First-principles data

* Fe4PtPdNi2 in Pmm2, -1.5% biaxial strain in the (100) plane: GGA-PBEsol density of states within about 0.2 eV of the Fermi energy 0.788 states/eV per atom, spin polarization near E$_{F}$ -47.31 %, largest atomic spin magnetic moment 2.809 Bohr magnetons, strain energy 4.475 meV atom⁻¹, average of the two in-plane principal stresses (tension taken as positive) -3.858 GPa